DFT results

Compound, Space group, Case, Functional, Remark, Result
Sn3TeSe5, -, sheet, GGA-PBEsol, doubtful, IP 5.66 eV
trigonal La₂YLuO₆, P3m1, "(112̄0) face, d_slab = 7.6 Å", GGA-PBEsol, -, IP 4.16 eV
orthorhombic Nb₂WTaMo, Amm2, -, SCAN, doubtful: it includes the strain energy of another functional's geometry, E_form -0.10 eV atom⁻¹
Sn₂S₃Se, -, "neutral Se antisite on the S site (Se_S) (site 1 of 3) in a sheet, 36-atom host supercell", r2SCAN meta-GGA, -, conduction band minimum below the vacuum level 5.22 eV
Ge2Si3C3Sn2, P3m1, "P substituting for C (site 1 of 3), 1 in 9", DFT-LDA, -, density of states N(E) averaged over approximately EF ± 0.4 eV 0.104 states/eV per atom
orthorhombic IrCu₅Al₆, Pmmm, "neutral Cu-site vacancy (V_Cu) (next to 8 Al and 6 Cu), 24-atom host supercell", GGA-PBEsol, -, density of states N(E) averaged over approximately EF ± 0.4 eV 0.259 states/eV per atom
monoclinic Ge₃Si₃N₈, Cc, -, PET-OMat-S (machine-learned potential), -, GH 111.5 GPa; VRH Young's modulus 280.1 GPa
trigonal Ti₂CN, P3̄m1, -, GGA-PBE, -, computed energy gap 0.00 eV
Ba3SrF4I4, -, sheet, GGA-PBEsol, doubtful, conduction band minimum below the vacuum level 2.68 eV
monoclinic HfTiTa₂Si₈, Pm, "neutral Si-site vacancy (V_Si) (site 5 of 8), 24-atom host supercell", r2SCAN meta-GGA, -, mean outward displacement of first-shell atoms from the defect site -0.076 Å; largest displacement of a host atom 0.396 Å
GeBiSbS4, R3m, -, DFT-LDA, doubtful, computed energy gap 0.55 eV
monoclinic GeC₅Si₂, Cm, -, GGA-PBE, -, E_form 0.27 eV atom⁻¹